YAG (Y3Al5O12) [Ia-3d], S on O's site | HSE06 hybrid DFT (remark: this charge state isn't settled) | r_min(S–Al), charge state q = -1 2.10 angstrom | off-center displacement of S (charge state -1) 0.20 angstrom
ScAl7N8 [Cm, #8], N-site S (SN), an ordered alloy, on the 2a site with 4 Al neighbours at a mean 1.94 Å | DD-RSH-CAM | r_min(S–Al), charge state q = +1 2.25 angstrom | off-center displacement of S (charge state +1) 0.07 angstrom
YAl3N4 [Cm], S on N's site, an ordered alloy, on the 2a site with 4 Al neighbours at a mean 2.02 Å | DD-RSH-CAM | r_min(S–Al), charge state q = +1 2.33 angstrom | off-center displacement of S (charge state +1) 0.07 angstrom